r²SCAN run on triclinic Li1 Mo16 O56 Tc1 Zn6 (space group P1, no. 1) finished: density = 3.49 g/cm³, energy above competing phases = 67 meV/atom, cohesive energy = 5.29 eV/atom
r²SCAN run on ilmenite-type zinc metagermanate (space group R-3, no. 148) finished: density = 6.24 g/cm³, energy above competing phases = 16 meV/atom, cohesive energy = 4.50 eV/atom